gaseous [CdF2]2
functional: PBE0-D3(BJ)
closest Cd-F separation between the central atom and its ligands: 1.944 Å
longest Cd–F distance from central atom to ligand: 2.126 Å
intrinsic atomic orbital (IAO) charge of the central Cd atom: 1.57 e
Bader charge of the central Cd atom: 1.43 e
d(M···M), M = central atom: 3.333 Å